crystal; symmetry; case; method; remark; result
Al(N(CH3)2)2(Me-amd) adsorbed on Al-terminated Ni2Al3(10-11); -; Me-amd: N,N'-dimethylacetamidinate; rev-vdW-DF2; -; "adsorption-induced change in zero-point energy 0.05 eV; ΔΦ_ads at an area of 1.93 nm² per adsorbate -0.36 eV; largest harmonic frequency of the adsorbed species 3086 cm-1"
reaction SiH3F* → SiH2F* + H* on Si-terminated ZrSi2(021) (axes c < a < b); -; -; harmonic transition-state theory on r2SCAN+rVV10//rev-vdW-DF2; "the same calculation in rev-vdW-DF2 missed its lab check on barriers; the barrier may be too low, as DFT didn't follow the whole path"; "lg(k_fwd/s⁻¹) at 200 °C 10.3; lg(k_fwd/s⁻¹) at 300 °C 10.7; lg(k_fwd/s⁻¹) at 400 °C 11.0; log10 of the backward rate constant in site⁻¹ s⁻¹ at 300 °C and unit coverages -0.5; reactive sticking coefficient at 300 °C (log10) -0.9"
CHCHCHCHC* → CHCHC* + C2H2* on HfSi(210) (Si-term., b < c < a); -; -; RPBE//rev-vdW-DF2; not checked against measurements; reaction energy E_rxn, non-interacting separate adsorbates 0.47 eV
wurtzite GaN; P63mc; Mn_Ga-V_Ga, charge 0, spin 5/2, about Cs symmetry, nucleus: Mn with 4 N at 1.72 to 1.98 Å, part of the defect and with the most spin; HSE; "not checked against measurements; may be spin-contaminated"; "manganese-55 quadrupolar coupling constant 76.4 MHz; η 0.55"
amorphous ternary oxide containing indium and gallium in a mole ratio of 1 to 5; -; "O atom (neighbours Ga at 1.81 Å (which has 4 O), Ga at 1.84 Å (4 O), Ga at 2.04 Å (3 O); 2.94 Å from the defect) at an O vacancy (charge 0; the missing O was bonded to 4 Ga; nearest metals Ga at 1.5 Å, Ga at 2.0 Å, Ga at 2.3 Å, Ga at 2.4 Å and Ga at 3.3 Å)"; HSE06 ΔSCF on r2SCAN geometries; "not checked against measurements; a learned potential made the glass"; O 1s binding energy relative to the average for oxygen in the defect-free film 0.06 eV
rutile SnO2; P42/mnm; In_Sn-H_i, charge +1, spin 1/2, about C1 symmetry, nucleus: Sn with 6 O at 2.01 to 2.18 Å, 2.18 Å from the atom with the most spin; HSE; -; "site spin magnetisation (Voronoi-cell integration) -0.006 electrons; s contribution to the site's PAW-sphere spin magnetisation -0.003 electrons; net p-electron spin within the atom's projector augmented-wave sphere -0.006 electrons; d-projected spin magnetization within the atom's PAW sphere -0.003 electrons; f-projected spin magnetization within the atom's PAW sphere 0.001 electrons"
BaF2(111) surface; -; reaction Ba(CO)* + 2 F* → Ba vacancy + BaF2(CO)(g) at a top Ba atom (originally bonded to 7 F), 1.48 nm² surface cell; r2SCAN+rVV10; not checked against measurements; energy cost of releasing the etch product from the surface into the gas phase 5.91 eV
hydroxylated α-phase Al2O3(0001) at 15.3 bridging OH per nm²; -; "reaction O-H* + (O)2Ta(NtBu)(NEt2)* → (O)3Ta(NtBu)* + HNEt2 (later ligand exchange; following O-H* + Ta(NtBu)(NEt2)3 → O-Ta(NtBu)(NEt2)2* + HNEt2 and then O-H* + O-Ta(NtBu)(NEt2)2* → (O)2Ta(NtBu)(NEt2)* + HNEt2; the grafted Ta is bonded to two O and one OH of the surface), 1.37 nm² supercell"; RPBE//r2SCAN+rVV10; not checked against measurements; "ΔE_rxn (to separated products) -0.96 eV; reaction energy to the bound products, pre-desorption -0.43 eV; desorption energy of the gas-phase product -0.53 eV"
an extra Ge atom in amorphous Ta4N; -; relaxed from the largest voids, mean over sites; RPBE on r2SCAN geometries; "not checked against measurements; a learned potential made the glass"; E_sol vs. bulk Ge -0.89 eV
NO adsorbed on Rh(111) precovered with 1.3 hfac per nm²; -; 1.57 nm² cell, hfac: hexafluoroacetylacetonate; rev-vdW-DF2; this method missed its lab check on clean surfaces; chemisorption or physisorption energy (negative if bound) -2.65 eV
transition state of the gas-phase ligand exchange Ir(acac)(cod) + TiCl4 → Ir(cod)Cl + Ti(acac)Cl3; -; "singlet path, step 1 of 2; acac: acetylacetonate, cod: 1,5-cyclooctadiene"; ωB97X-D3(BJ); -; "separation of the titanium and oxygen atoms between which the reaction forms a bond 1.95 Å; Mayer bond order of the new Ti–O bond made by the reaction 0.54"
clean Ru(0001); -; band of the symmetric N-C stretch of CH3 bonded to N (4 modes per cell) at the reacting site after the step Ti(NMe2)4 → Ti(NMe2)3* + NMe2*, cell area 1.0 nm²; GGA-PBEsol; "such values missed their lab check in r2SCAN+rVV10; the product may have lower forms"; intensity-weighted average harmonic wavenumber 946 cm-1